{"compound": "orthorhombic (Pca2_1) Hf₀.₅Zr₀.₅O₂(001) ferroelectric capacitor with Ti-terminated TiN(111) electrodes at zero bias", "system": "8 cation planes thick, ordered alloy, rock-salt TiN strained to fit the film, abrupt single-domain model, polarization counted from cubic fluorite, with Y in place of all the outermost cations and 1/2 O removed for each outermost cation at its top interface, polarized away from the top interface, at the interface that the polarization points toward", "method": "r2SCAN+rVV10", "remark": "not checked against measurements; the film became distorted at an interface; the film reconstructed here", "Zr(film)–Ti(electrode) contacts per unit interface area [per nm²]": 13.9, "minimum distance between Zr in the film and Ti in the electrode [angstrom]": 2.90, "mean contact distance between the film's zirconium and the electrode's titanium atoms [angstrom]": 3.38}
{"compound": "A-La₂O₃", "system": "vanadium dopant on a lanthanum site, charge 0, spin 1, about C3v symmetry, nucleus: O with 1 V at 1.97 Å and 3 La at 2.36 Å, 1.97 Å from the atom with the most spin", "method": "PBEsol on HSE06 geometries", "isotropic ¹⁷O HFCC [MHz]": 1.89, "¹⁷O dipolar hyperfine coupling T (A∥ = a_iso + 2T) [MHz]": 3.35, "¹⁷O quadrupolar coupling constant CQ [MHz]": -2.68, "Voronoi spin population of the atom [electrons]": 0.066}
{"compound": "Al₃Ir", "space_group": "P6₃/mmc", "system": "isolated [101̄0] nanowire with a diameter of 0.46 nm, made, 8 atoms per repeat, as Al6Ir2", "method": "PBEsol on rescaled r2SCAN geometries", "remark": "not checked against measurements; partly reconstructed from the ideal cut", "per-atom excess energy E_exc vs. bulk (0 K) [eV atom⁻¹]": 1.539, "excess energy per unit nominal surface area at 0 K [J m⁻²]": 1.85}
{"compound": "amorphous SiBCN (hydrogen content 8 at.%, cell composition Si₂₈B₂₄N₅₄C₈H₁₀)", "system": "reaction B-N + CH3OH → B-OCH3 + H-N of one molecule with one B-N bond, at one 1.45 Å bond picked for a low transition state, with the attacked B bonded to 3 N, and the leaving N to 1 H and 2 B at angles of 104° and 118° to the bond", "method": "r2SCAN+rVV10", "remark": "barely checked against measurements; the glass is a bond-switching model; this glass's gap and easiest reactions may be those of defects; probably about 0.2 eV too low, to judge by coupled cluster on molecules; next to no barrier is left with zero-point energy; the attacked bond doesn't fully break", "activation energy Ea from the lowest-energy pre-reaction state at the bond [eV]": 0.06}